Calculations on hexagonal CaMg3Ag2 (P6/mmm) with DFT (r2SCAN) yield a second-order elastic constant C11 of 68.2 GPa, a second-order elastic constant C12 of 25.1 GPa, a second-order elastic constant C13 of 37.5 GPa, a second-order elastic constant C33 of 89.4 GPa and a second-order elastic constant C44 of 30.6 GPa.
Calculations on orthorhombic Sc2S3 (Fddd) with DFT (r2SCAN) yield a 3d-projected electron count per Sc site in the occupied bands of 1.6, a 3p-projected electron count per S site in the occupied bands of 4.8 and a S 3p-band center vs. VBM (occupied states) of -2.20 eV.
With r²SCAN+rVV10, we obtain for triclinic C2H4CuN8O2 (P-1) a computed minimum vertical gap between the valence and conduction bands of 1.64 eV.
Calculations on trigonal TlSrMnCl6 (P-3) with r²SCAN+U+rVV10 yield an electron density-of-states effective mass of 2.1 m_e, an effective density of states in the conduction band at room temperature of 7.5e+19 cm^-3, a ΔE to next CB (same spin) of 3.49 eV, a hole mass of 4.6 m_e, a m_h* (DOS) of 9.8 m_e and a VB effective density of states at room temperature of 7.7e+20 cm^-3.
Calculations on triclinic C12H33F12N6NaO12Si2 (P-1) with r²SCAN+rVV10 yield an average Na Bader charge of 0.91 e, an average Si Bader charge of 3.41 e, an average C Bader charge of 1.02 e, an average O Bader charge of -1.27 e, an average N Bader charge of -1.13 e and an average H Bader charge of 0.38 e.
With DFT (r2SCAN), we obtain for monoclinic CoIr2Ge4 (C2/m) a V_zz at the Co nucleus of -1.89 ×10²¹ V/m², a η of the EFG at Co of 0.65, a Co quadrupolar coupling constant C_Q (absolute value) of 19.2 MHz and a frequency of the uppermost Co NQR line of 3.93 MHz.
Calculations on triclinic C15H10O2 (P-1) with r²SCAN+rVV10 yield an average C Bader charge of 0.11 e, an average H Bader charge of 0.07 e and an average O Bader charge of -1.16 e.
With DFT (r2SCAN), we obtain for tetragonal Sr2Ni3PtSn4 (P-4m2) an E_f of -0.51 eV/atom.
With r²SCAN+U, we obtain for triclinic MgTi2O4 (P1) a magnetization of 0.30 T.
Calculations on hexagonal MgHf2Al3 (P63/mmc) with DFT (r2SCAN) yield a second-order elastic constant C11 of 223 GPa, a second-order elastic constant C12 of 41.5 GPa, a second-order elastic constant C13 of 65.6 GPa, a second-order elastic constant C33 of 212 GPa and a second-order elastic constant C44 of 76.8 GPa.
With DFT (r2SCAN), we obtain for La3CoSn2 (Pnma) a DOS at E_F with SOC of 0.51 per eV per atom.
With DFT (r2SCAN), we obtain for trigonal BaCaAl4O8 (P-31m) a pressure coefficient of the band gap dE_g/dP of 52.6 meV/GPa, a computed band gap volume deformation potential of -5.83 eV, a computed hydrostatic deformation potential of the lowest direct gap (dE/d ln V) of -5.83 eV and a bulk modulus of elasticity of 111 GPa.
With r²SCAN+U, we obtain for Bi2ZnCrO6 (P1) a distance to the convex hull of 86 meV per atom, a crystallographic density D_x of 8.23 g/cm^3 and a formation energy with SOC of -1.525 eV/atom.
Calculations on tetragonal K2CoWO2(PO4)2 (P41212) with r²SCAN+U yield a modulus of elasticity in shear of 42.8 GPa, a Young's modulus E of 108 GPa, a Poisson's ratio ν of 0.27, a crystallographic density D_x of 3.94 g/cm^3, a bulk modulus of elasticity of 76.9 GPa and an A_U of 0.11.
With r²SCAN+U, we obtain for orthorhombic ZnCrRhO4 (Imma) a 3d-projected electron count per Zn site in the occupied bands of 9.9, a Zn 3d-band center vs. VBM (occupied states) of -5.95 eV, a 3d-projected electron count per Cr site in the occupied bands of 4.1, a Cr 3d-band center vs. VBM (occupied states) of -2.91 eV, a 4d-projected electron count per Rh site in the occupied bands of 7.3 and a Rh 4d-band center vs. VBM (occupied states) of -2.38 eV.
Calculations on monoclinic Ca3Ga2Sn2 (C2/m) with DFT (r2SCAN) yield an E_f of -0.65 eV/atom.